We ran RPBE//r2SCAN+rVV10 on the reaction Al(dmae)* + 2 F* → Al vacancy + AlF2(dmae)(g) (dmae = 2-dimethylaminoethoxide) at a top Al atom (originally bonded to 6 F) on six-coordinate site of α-AlF₃(011̄2) (lateral cell area of 1.92 nm²) (remark: not checked against measurements) and found that its desorption energy of the etch product is 2.27 eV.
We ran HISS on N on O's site in anatase TiO2 (I41/amd) (net spin 0 μB at charge +1 and 1 μB at charge 0, in a metastable form at charge +1) (remark: one charge is never the lowest (negative U); a lower electronic state was found; the host also self-traps holes; such barriers missed their lab check, and real ones can be far lower) and found that its classical capture barrier from the configuration-coordinate curves (hole capture at charge 0) is 0.00 eV and its Marcus capture barrier (hole capture at charge 0) is 0.00 eV.
When the TS2 structure for aqueous-phase In–N scission of In(NH₂)₂(NH₃)-NHIn(NH₂)₂(NH₃) (a molecular model of InN) by the HF₂⁻ anion (3 further explicit waters, etchant at 1 mol/L, a path on which the metal first binds the new group; at this point: In-N breaks) is calculated with B3LYP-D4/C-PCM, the In-N distance (bond to the leaving group) is 3.038 Å and the magnitude of the imaginary frequency is 122 cm-1.
We ran HSE06 ΔSCF on r2SCAN geometries on a Zn atom (with a share of the trapped electrons; neighbours O at 1.94, 2.01 and 2.22 Å; nearest metal Zn at 2.32 Å; 2.02 Å from the defect) at an O vacancy holding one H (charge -1; as H on metal; the missing O was bonded to 5 Zn; nearest metals Zn at 2.0 Å, Zn at 2.0 Å, Zn at 2.2 Å, Zn at 2.4 Å and Zn at 2.5 Å) in amorphous Ga-Zn oxide (Ga:Zn = 1:5) (remark: not checked against measurements; a learned potential made the glass; it may ionize in a larger cell; metals trap two of the electrons, and in HSE06 such forms are almost never as stable as charge +1; without the cell's charged background, about 0.2 eV higher per unit of positive charge) and found that its core-level Zn 2p binding-energy shift (relative to its element's mean in the defect-free film) is -0.71 eV.
When the aqueous SiF₃-OSiH₃ + HF reaction (Si–O cleavage, SiO₂ cluster model) (with 4 extra explicit water molecules and 1 M etchant, via an associative route) is calculated with B3LYP-D4/C-PCM (remark: this method missed its lab check), the Gibbs energy rise at 25 °C (between the two points that set ωB97M-V's barrier) is 26.6 kJ/mol.
We ran HSE06 on a defect pair of indium on the gallium site and boron on the gallium site in wurtzite gallium nitride (P6₃mc) (minimum-energy configuration at every charge state) (remark: not checked against measurements) and found that its transition level above the valence band top at a hydrostatic volume change of +1.5% (+1/0) is 0.260 eV, its transition level above the valence band top at -2% biaxial strain in the (001) plane (+1/0) is 0.016 eV, its transition level above the valence band top at +2% biaxial strain in the (001) plane (+1/0) is 0.065 eV, its transition level above the valence band top at -1% strain under uniaxial stress along [100] in the most favourable orientation (+1/0) is 0.075 eV and its transition level above the valence band top at +1% strain under uniaxial stress along [100] in the most favourable orientation (+1/0) is 0.110 eV.
When nickel on a lattice site in germanium-I (with 1 × 10²⁰ cm⁻³ of charge-neutral defects) is calculated with PBEsol (partly with r2SCAN force constants) + T-matrix and Boltzmann transport (remark: the same calculation in r2SCAN missed its lab check; rough, as its electronic state depends on the k-points; the host's gap nearly or wholly closes in this functional; rough, as an atom is too loosely held to be harmonic; the force constants are rough), the mean phonon-defect scattering rate from the force-constant change alone (0.5 THz) is 20 ns⁻¹, the mean phonon-defect scattering rate from the force-constant change alone (1 THz) is 55 ns⁻¹, the mean phonon-defect scattering rate from the force-constant change alone (1.5 THz) is 26 ns⁻¹, the mean phonon-defect scattering rate from the force-constant change alone (2 THz) is 63 ns⁻¹, the mean phonon-defect scattering rate from the force-constant change alone (3 THz) is 76 ns⁻¹ and the mean phonon-defect scattering rate from the force-constant change alone (4 THz) is 14 ns⁻¹.
We ran PBEsol on magnesium at a Σ5 (001) twist grain boundary in face-centered cubic iridium (segregant areal density 1.35 nm^-2) (remark: the same calculation in r2SCAN missed its lab check) and found that its segregation energy from its most stable site in bulk Ir (negative if bound) (most stable site) is -0.55 eV.
When the reaction Rh(C2H4)2(acac)* → Rh(C2H4)2* + acac* on Rh(111) precovered with 6.4 CH3 per nm² (1.57 nm² cell, acac: acetylacetonate) is calculated with rev-vdW-DF2 (remark: this method missed its lab check on clean surfaces' barriers; the barrier may be too high, as the path starts above the reactants' lowest state; the saddle is mainly another motion than the bond's breaking; it binds differently on the clean surface), the energy of the transition state less that on the clean surface, both relative to the gas is 2.78 eV.
When adsorbed Si₃H₈ splitting into adsorbed SiH₃SiH₂ and adsorbed SiH₃ on the Si-terminated (111) facet of CoSi₂, precovered with 6.3 CH₂CHCH₂ nm⁻² (simulation cell of 1.12 nm² in the surface plane) is calculated with harmonic transition-state theory on r2SCAN+rVV10//rev-vdW-DF2 (remark: the same calculation in rev-vdW-DF2 missed its lab check on clean surfaces' barriers; the surface itself rearranges; the layer rearranges into a higher form than its reference, and a lower one may exist; the search may have missed a lower arrangement of the layer; no saddle, and the path may rise further), the log10 of the backward rate constant in s⁻¹ (300 °C, per site at unit coverages) is 5.1.
When the gas-phase ion-pair formation e⁻ + TiCl3(Me-amd) → TiCl2(Me-amd)⁺ + Cl⁻ + e⁻ (Me-amd: N,N'-dimethylacetamidinato) is calculated with ωB97M-V//ωB97X-D3(BJ) (remark: not checked against measurements), the thermochemical threshold energy at 0 K is 6.59 eV.
When an O atom (bonded to 1 In, 2 Ga and 1 Zn; 2.69 Å from the defect) at an O vacancy holding two H (charge +2; as one H on metal and a hydroxyl; the missing O was bonded to 1 Ga and 3 Zn; nearest metals Zn at 1.8 Å, Zn at 1.9 Å, Ga at 2.2 Å, Zn at 2.9 Å and Ga at 3.3 Å) in a-InGaZnO (In:Ga:Zn = 1:3:2) is calculated with LAK on r2SCAN geometries (remark: such values missed their lab check; a learned potential made the glass; the sign means little, as η is near 1), the quadrupole coupling C_Q of ¹⁷O is -2.40 MHz.
We ran PBEsol ΔSCF on r2SCAN+rVV10 geometries on an N atom (in H3N2; bonded to H and N, and to 2 W of the surface) of the adsorbed product of the step N2H4 → NHNH2* + H* (N2H4 dissociates at a bond to H) on O-covered W(110) (0.50 ML, threefold sites, 2×1) (θ = 0.88 nm⁻²) (remark: its lab check passed, but had no case like this; the product may have lower forms) and found that its core-level N 1s binding energy (from the Fermi level, calibrated to one measured line) is 399.67 eV.
We ran one-shot HSE06 on r2SCAN+rVV10 orbitals and geometries on an isolated slab with 6 metal-atom layers built from bulk ferroelectric Pca21 Hf₀.₅Zr₀.₅O₂ in the (100) orientation (c-axis polarization, alternating hafnium and zirconium planes, H₂O uptake of 1 per 26 Å² per side) (remark: the same calculation in r2SCAN+rVV10 missed its lab check; the bare film is only metastable) and found that its energy change from the bare film (per H2O taken up, negative if favorable) is -1.683 eV.
We ran transition-state theory on RPBE//r2SCAN+rVV10 on the reaction CH3* → CH2* + H* (decomposition of an adsorbed fragment; the group's H moves to a surface As atom that is bonded to its site, and its C atom bonds to a surface In atom that is two bonds from its site) at two bonded surface atoms (In-CH3 and As-H) on otherwise adsorbate-free InAs(110) surface (1.57 nm² slab cell) (remark: r2SCAN+rVV10 missed its lab check on barriers) and found that its log10 of the rate constant of crossing the barrier in s⁻¹ (400 °C) is -10.4, its log10 of the rate constant of crossing the barrier in s⁻¹ (550 °C) is -6.2 and its log10 of the rate constant of crossing the barrier in s⁻¹ (700 °C) is -3.2.
When fluorine on the tellurium site in 2H-molybdenum ditelluride (P6₃/mmc) (chemical potentials referenced to the elemental phases) is calculated with rev-vdW-DF2 with HSE06 band edges (remark: not checked against measurements), the formation energy with Fermi level in mid gap is -1.08 eV and the most stable charge with Fermi level in mid gap is 1 e.
We ran RPBE on rescaled r2SCAN geometries on carbon in an interstitial position in diniobium nitride (P3̄1m) (lowest-energy site, diamond reference for C) (remark: not checked against measurements; the lowest interstitial has a host atom off its site, which may take a high barrier to reach; in the undisturbed crystal it would dissolve less, bind to vacancies more strongly and perhaps move faster) and found that its solution energy (without zero-point energy) is -0.44 eV.
When polar Pca2₁ Hf₀.₅Zr₀.₅O₂ with cation-site Y and anion-site F fractions of 3.12% and 1.56% respectively (zero stress, one Zr₁₆Hf₁₅YO₆₃F SQS supercell, best unconstrained minimum-energy path found for switching 32 f.u.) is calculated with PBEsol (remark: not checked against measurements), the switching barrier is 54.2 meV per formula unit.
When the reaction F* + BF2* → BF3 (ligand's removal by a reducing agent's fragment; following BF3 → BF2* + F*; the grafted B is bonded to two Cu of the surface) on unpassivated Cu(111) surface (0.88 nm² slab cell) is calculated with transition-state theory on rev-vdW-DF2//r2SCAN+rVV10 (remark: not checked against measurements), the log10 of the rate constant of crossing the barrier in s⁻¹ (100 °C) is 9.6, the log10 of the rate constant of crossing the barrier in s⁻¹ (200 °C) is 10.2, the log10 of the rate constant of crossing the barrier in s⁻¹ (300 °C) is 10.6 and the log10 of the rate constant of crossing the barrier in s⁻¹ (400 °C) is 10.9.
When an ordered monolayer of the carboxylic acid C7H5F9O2 (R-COOH → RCOO* + ½ H2, R = 1H,1H,2H,2H-perfluorohexyl) on clean Mo(110) single-crystal surface (molecules packed at 2.38 per nm², 1 to a cell) is calculated with r2SCAN+rVV10 on rev-vdW-DF2 geometries (remark: not checked against measurements), the work function of the uncoated surface is 4.76 eV.
We ran r2SCAN+rVV10 on an isolated slab with 6 metal-atom layers built from bulk ferroelectric Pca21 HfO₂ in the (001) orientation (polar axis c, 1×2 cell, with 2 × (OH⁻ added on the positive face and H⁺ added on the negative face), doped with 2 N for O and 1 O vacancy per 52 Å² cell, dopants in the outermost cation layer at the polarization's positive face) (remark: this method missed its lab check; includes a lasting rearrangement of the host; the doped film is only metastable with the dopants in the middle; includes a rearrangement of a face with the dopants in the middle) and found that its segregation energy from the film's middle (negative if favorable) is -0.759 eV per N.
When a defect pair of lithium in an interstitial position and tin on the silicon site in quartz (silica) (P3₂21) (charge 0, spin 1/2, about C1 symmetry, nucleus: Sn with 4 O at 1.96 to 2.11 Å, part of the defect and with the most spin) is calculated with HSE06 (remark: the isotropic part lacks core polarization), the principal ¹¹⁹Sn hyperfine value (smallest in size) is -15270 MHz, the principal ¹¹⁹Sn hyperfine value (middle in size) is -15285 MHz and the principal ¹¹⁹Sn hyperfine value (largest in size) is -15914 MHz.
When the band of the rock of CH3 bonded to Pt (mixed with the bend of CH bonded to two C and Pt; 5 modes per cell) at the reacting site after the step Pt(MeCp)Me3 → Pt(MeCp)Me2* + Me* on Ru(0001), with a quarter layer of O in hcp hollows (2×2) (lateral cell size 1.0 nm²) is calculated with r2SCAN+rVV10 (remark: such values missed their lab check in r2SCAN+rVV10; the product may have lower forms), the harmonic wavenumber (intensity-weighted mean) is 830 cm-1 and the harmonic wavenumber with D in place of H is 618 cm-1.
We ran PBE0-D3(BJ)/SMD//B3LYP-D4 on the aqueous cleavage of the Sc-N bond of ScCl₂(H₂O)-NHSc(OH)₂(H₂O) (a cluster model of ScN) by H₂O₂ (keeping its O-O bond) (with 3 extra explicit water molecules and 1 M etchant, route where the new group first attaches to the metal) (remark: this method missed its lab check; rough, as its top isn't a saddle; the metal has fewer neighbors than in many solids, so may react far more easily than its film; the metal may hold too few waters; ωB97M-V's barriers on metals are below measured ones; forms with a further bridge, which can be much lower, were left out) and found that its Gibbs energy barrier at 25 °C (largest rise from the reactants or any minimum reached first) is 55.8 kJ/mol and its log10 of the Eyring rate per bond in s⁻¹ (25 °C, 1 mol/L of etchant) is 3.0.